Simulation summary

| crystal | symmetry | theory | bulk modulus [GPa] |
|---|---|---|---|
| Ru3 V1 | Pm-3m | DFT-PBEsol | 306 |